Computed values

## monoclinic K2TiS3 (potassium titanium sulfide) (space group #15)
B3PW91 results
calculated largest E_g near the Fermi energy: 2.536 eV
calculated energy of the lowest unoccupied state relative to the highest occupied state: 2.536 eV

## trigonal MgCuSi (magnesium copper silicide) (space group #157), point defect Sn_Si (next to 6 Cu and 3 Mg), sublattice concentration 1/9
DFT (PBEsol) results
density of states within about 0.4 eV of the Fermi energy: 0.383 states/eV per atom

## monoclinic Pb7S3Se4 (space group #12), neutral point defect S_Se (site 2 of 2), supercell size: 42 atoms
HSE06 hybrid DFT results
mean radial displacement of the defect's first coordination shell (positive outward): -0.059 Å
maximum host-atom displacement Δr_max: 0.060 Å

## tetragonal LiUN2 (lithium uranium nitride) (space group #141), (001) slab, thickness t = 8.3 Å
r2SCAN meta-GGA results
surface energy γ: 0.93 J m⁻²

## tetragonal Sc4IrBi2 intermetallic (space group #140), (101) slab, thickness t = 12.3 Å
r2SCAN meta-GGA results
workfunction: 3.64 eV

## triclinic Tl2AgAsSe4 (space group #1), neutral point defect As_Se (site 3 of 4), supercell size: 32 atoms
r2SCAN meta-GGA results
calculated largest E_g near the Fermi energy: 0.697 eV
calculated energy of the lowest unoccupied state relative to the highest occupied state: 0.205 eV

## cubic AuCu4Sn intermetallic (space group #216), point defect Si_Sn, sublattice concentration 1/4
HSE06 hybrid DFT results
density of states within about 0.4 eV of the Fermi energy: 0.274 states/eV per atom

## hcp Ca (space group P63/mmc), (0001) surface, 16.0 Å film
HSE06 hybrid DFT results
density of states within about 0.2 eV of the Fermi energy: 1.004 states/eV per atom

## monoclinic Pd3Ni2 intermetallic (space group #15), (001) slab, thickness t = 8.6 Å
HSE06 hybrid DFT results
calculated band-gap energy: 0.00 eV

## cubic LuF3 (lutetium fluoride) (space group #221), neutral point defect Vac_Lu, Lu-rich environment, 32 atoms per supercell
HSE06 hybrid DFT results
energy of formation: 21.07 eV

## LaPt3Al2 (space group P6/mmm)
HSE06 hybrid DFT results
density of states within about 0.4 eV of the Fermi energy: 0.297 states/eV per atom

## rhombohedral SrBaPBr (space group #160), neutral point defect Vac_Sr, supercell size: 28 atoms
AM05 results
calculated largest E_g near the Fermi energy: 1.349 eV
calculated energy of the lowest unoccupied state relative to the highest occupied state: 0.227 eV